DFT results

kesterite Cu2GeTe4Zn, Pd at an interstitial site by the study of a defect (r2SCAN, against HSE06's band edges) -> defect's formation energy in mid-gap, under the growth that favours it 1.54 eV, interstitial's formation energy in mid-gap, from its element 0.67 eV
gallium aluminum phosphide (GaAl2P3) (space group Cc, No. 9), Fe incorporated on the Al sublattice by the study of a defect (r2SCAN, against HSE06's band edges) -> defect's formation energy in mid-gap, under the growth that favours it 1.51 eV, defect's formation energy in mid-gap on its cheapest site, under the growth that favours it 1.51 eV
La2O2(O2) (space group C2/m), interstitial H by the study of a defect (r2SCAN, against HSE06's band edges) -> defect's formation energy in mid-gap, under the growth that favours it 0.35 eV
rubidium erbium zinc selenide (RbErZnSe3) (space group Cmcm, No. 63), Bi incorporated on the Se sublattice by the study of a defect (r2SCAN+rVV10, against HSE06's band edges) -> defect's formation energy in mid-gap, under the growth that favours it 1.59 eV
barium bismuth oxide (BaBi2O4) (space group C2/m, No. 12), Co at an interstitial site by the study of a defect (r2SCAN+rVV10, against HSE06's band edges) -> defect's formation energy in mid-gap, under the growth that favours it 0.86 eV, interstitial's formation energy in mid-gap, from its element 0.63 eV
Ag3Ge5P6 (space group I-43m, No. 217), S at an interstitial site by the study of a defect (r2SCAN, against HSE06's band edges) -> defect's formation energy in mid-gap, under the growth that favours it 1.17 eV, interstitial's formation energy in mid-gap, from its element 0.59 eV
wolframite-type O4ScTa, vanadium incorporated on the Sc sublattice by the study of a defect (r2SCAN, against HSE06's band edges) -> defect's formation energy in mid-gap, under the growth that favours it 0.21 eV, defect's formation energy in mid-gap on its cheapest site, under the growth that favours it 0.21 eV
magnesium mercury telluride (Mg2HgTe3) (space group Cc, No. 9), Cl at an interstitial site by the study of a defect (r2SCAN+rVV10, against HSE06's band edges) -> defect's formation energy in mid-gap, under the growth that favours it 1.54 eV, interstitial's formation energy in mid-gap, from its element -0.82 eV
cesium rhenium nitride (Cs3ReN3) (space group P21/c, No. 14), H at an interstitial site by the study of a defect (r2SCAN, against HSE06's band edges) -> defect's formation energy in mid-gap, under the growth that favours it 1.00 eV, formation energy of interstitial H⁺ at the valence-band top 0.07 eV
erbium zinc sulfide (Er2ZnS4) (space group Pnma, No. 62), Ag incorporated on the Zn sublattice by the study of a defect (r2SCAN, against HSE06's band edges, with one trapped carrier's self-interaction removed) -> defect's formation energy in mid-gap, under the growth that favours it -0.18 eV, defect's formation energy in mid-gap on its cheapest site, under the growth that favours it -0.18 eV
cubic O8W2Zr (space group P213, No. 198), Zn at an interstitial site by the study of a defect (r2SCAN, against HSE06's band edges) -> defect's formation energy in mid-gap, under the growth that favours it 0.26 eV, interstitial's formation energy in mid-gap, from its element -1.05 eV
β-GeS2 (space group P21/c), W on Ge's site by the study of a defect (r2SCAN+rVV10, against HSE06's band edges) -> defect's formation energy in mid-gap, under the growth that favours it 2.51 eV